- tetragonal hafnium dioxide: PBE (remark: doubtful) energy relative to the fluorite phase -25.85 meV atom⁻¹
- t-zirconium oxide: LDA energy relative to the fluorite phase -13.93 meV atom⁻¹